Calculated properties

At the r²SCAN level, Pt$_{6}$TaMg [P4/mmm] (remark: without LO-TO splitting) shows a top zone-centre optical mode of 276 1/cm.
At the PET-OMAD-S (machine-learned potential) level, In$_{2}$ZrSc$_{3}$C$_{2}$ [P$\bar{3}$m1] (remark: without LO-TO splitting) shows a top zone-centre optical mode of 517 1/cm.
According to GGA-PBEsol, RhCoBaP$_{2}$ [I$\bar{4}$m2] (remark: without LO-TO splitting) has a top zone-centre optical mode of 386 1/cm.
At the MACE-MPA-0 (machine-learned potential) level, PtCr$_{7}$ [I4/mmm] (remark: without LO-TO splitting) shows a top zone-centre optical mode of 266 1/cm.
At the rVV10 level, perfluoromethane (CF$_{4}$) [C2/c] (at 4 GPa) (remark: without LO-TO splitting) shows a top zone-centre optical mode of 1228 1/cm.
At the PET-OMat-S (machine-learned potential) level, Sn$_{3}$CoSc$_{3}$Ge$_{2}$ [P$\bar{6}$2m] (remark: without LO-TO splitting) shows a top zone-centre optical mode of 222 1/cm.
At the PET-MAD-S 1.6 (machine-learned potential) level, ordered Mg$_{0.4}$Cd$_{0.4}$Hg$_{0.2}$Te [Cm] (remark: without LO-TO splitting) shows a top zone-centre optical mode of 263 1/cm.
According to PET-OMAD-S (machine-learned potential), Sn$_{2}$TaZr$_{3}$ [P$\bar{3}$m1] (remark: without LO-TO splitting) has a top zone-centre optical mode of 228 1/cm.
According to GGA-PBEsol, HfV4Mo [Cmmm] (remark: without LO-TO splitting) has a top zone-centre optical mode of 279 1/cm.
At the LDA level, ZnPbTe$_{2}$ [R3m] (-2% biaxial strain in the (0001) plane) (remark: without LO-TO splitting) shows a top zone-centre optical mode of 214 1/cm.
At the SevenNet-0 (machine-learned potential) level, Ir$_{4}$FeRu [Pmmm] (remark: without LO-TO splitting) shows a top zone-centre optical mode of 163 1/cm.
At the GGA-PBEsol level, AlMoNbC [P$\bar{3}$m1] (remark: without LO-TO splitting) shows a top zone-centre optical mode of 662 1/cm.
According to PET-OMat-S+D3(BJ) (machine-learned potential), C$_{2}$H$_{8}$N$_{4}$O$_{3}$ [P2$_{1}$/c] (at 0.5 GPa) (remark: without LO-TO splitting) has a top zone-centre optical mode of 3441 1/cm.
According to EAM (force field), Pd$_{7}$Pt$_{5}$ [Cm] (remark: without LO-TO splitting) has a top zone-centre optical mode of 206 1/cm.
At the HSEsol level, Ru$_{4}$WTa$_{5}$ [P4/mmm] (remark: without LO-TO splitting) shows a top zone-centre optical mode of 216 1/cm.
At the MACE-MPA-0 (machine-learned potential) level, ZnHg$_{2}$PbTe$_{4}$ [I$\bar{4}$] (remark: without LO-TO splitting) shows a top zone-centre optical mode of 138 1/cm.